Calculated properties

r2SCAN meta-GGA predicts that tetragonal Ca₂RhPd₃Ga₄ (P-4m2) has a minimum Pd–Ga interatomic distance of 2.48 Å, a minimum Rh–Ga interatomic distance of 2.48 Å and a minimum Ca–Pd interatomic distance of 3.24 Å.
r2SCAN meta-GGA predicts that monoclinic CsSrNbO₄ (P2₁/m) has a hole eff. mass (b direction) of 1.6 m₀.
r²SCAN+rVV10 predicts that monoclinic Cs₆TlAs₃ (P2₁/m) has an electron occupation of the 5p subshell per cesium atom of 5.9, an occupied Cs 5p band center relative to the valence band maximum of -9.75 eV, an electron occupation of the 6s subshell per thallium atom of 1.3, an occupied Tl 6s band center relative to the valence band maximum of -6.19 eV, an electron occupation of the 6p subshell per thallium atom of 1.9 and an electron occupation of the 4s subshell per arsenic atom of 1.7.
r²SCAN shifted to the HSE06 gap gives hexagonal NaPuO₂(CO₃) (P6₃/mmc) a n(0) of 1.73, an electronic contribution to the dielectric constant of 2.99, a 589 nm refractive index of 1.75, a static electronic birefringence of 0.198, a 589 nm birefringence of 0.206 and an Abbe coefficient of 63.
r²SCAN+U+rVV10 gives orthorhombic Cs₃CoI₅ (Pnma) an average net Bader charge per Cs atom of 0.82 e, an average net Bader charge per Co atom of 0.88 e and an average net Bader charge per I atom of -0.67 e.
r²SCAN+U gives tetragonal MgNiO₂ (P4/mmm) an electron occupation of the 3d subshell per nickel atom of 8.2, an occupied Ni 3d band center relative to the valence band maximum of -2.50 eV, an electron occupation of the 2p subshell per oxygen atom of 5.4 and an occupied O 2p band center relative to the valence band maximum of -2.73 eV.
r2SCAN meta-GGA predicts that CoNiIr (Imm2) (remark: metallic, and in good metals electrons carry most of the heat) has a K/G of 2.35, a longitudinal wave speed c_L of 5.15 km s⁻¹, a v_t of 2.68 km s⁻¹, an average acoustic velocity of 3.00 km s⁻¹, a θ_Debye of 389 K and a minimum lattice thermal conductivity κ_min of 1.1 W/m-K.
r2SCAN meta-GGA gives hexagonal YHfPt₄Ga₂ (P-6m2) an unscreened Drude plasma energy of 4.59 eV, a lowest principal unscreened plasma frequency of 2.58 eV, a lowest plasmon energy ħω_pl of 13.98 eV, a solar energy absorption of an opaque layer of 45 %, a T_lum (film thickness 10 nm) of 35 % and a bandwidth of hyperbolic dispersion of 0.00 eV.